First-principles data

* hexagonal BN (0001) covered by cubic TaN (100): r²SCAN+rVV10 shortest distance across the interface 2.77 Å, interface dipole barrier 0.979 eV